Simulation summary

Task: estimate the r2SCAN result for FeNi5Cu2 (I4/mmm, no. 139).
Answer: bulk resistivity times mean free path along the axis where the product is largest 9.80 ×10⁻¹⁶ Ω m² and transport spin polarization 70 %

Q: What does r2SCAN give for C14 TaV2?
A: The bulk resistivity times mean free path along the axis where the product is largest is 22.9 ×10⁻¹⁶ Ω m².